Simulation summary

compound & case & theory & remark & mean high-frequency relative permittivity \\
\hline
tetragonal (P42/nmc) Hf0.5Zr0.5O2 with Sr on 3.12% of the cation sites and compensating vacancies on 1.56% of the O sites & clamped to the polar phase's (111) plane at 0% biaxial strain, in its own lowest orientation, one quasi-random Zr16Hf15SrO63 cell & r2SCAN & not checked against measurements; the tetragonal cell is distorted, and is tetragonal only on average & 4.83 \\
charge-compensated Ta-doped polar orthorhombic HfO$_{2}$ (Pca2_1) with Ta on 12.5% and vacancies on 3.12% of the cation sites & stress-free, one quasi-random Hf27Ta4O64 cell & r2SCAN+rVV10 & not checked against measurements & 4.84 \\
Pca21-phase ZrO$_{2}$ doped with 3.12% Gd and 3.12% Ga (cation-site basis) and containing 1.56% compensating O vacancies (O-site basis) & stress-free, one quasi-random Zr30GdGaO63 cell & LDA & not checked against measurements & 5.42 \\
polar orthorhombic (Pca21) HfO2 with Be on 9.38% of the cation sites and compensating vacancies on 4.69% of the O sites & stress-free, one quasi-random Hf29Be3O61 cell & r2SCAN+rVV10 & not checked against measurements; the polar phase is strongly distorted; a more distorted form of the stress-free polar phase is lower & 4.51 \\